Calculated properties

AgIrAu10 (P-1, triclinic) by DFT (LDA) (remark: doubtful: it includes the strain energy of another functional's geometry) -> energy of mixing from IrAu5 and AgAu5 in the C2/m structure 13.17 meV/atom